Formula; Symmetry; Case; Method; Remark; Substitution energy [eV]
Li2ThTl2S4; C2/m, #12; Bi_S defect (next to 1 Li), substitution level 1/16; PBEsol; -; 3.33
InGa2P3; Pm, #6; Te_P defect (site 6 of 6), substitution level 1/12; PBEsol; doubtful; 1.12
Mn2B (dimanganese boride); I4/mcm, #140; vanadium at the manganese position, substitution level 1/16; SevenNet-l3i5 (machine-learned potential); -; -0.29
Sr2Ti2Sb2OF2; I4/mmm, #139; S_Sb defect, substitution level 1/8; SevenNet-l3i5 (machine-learned potential); -; -1.24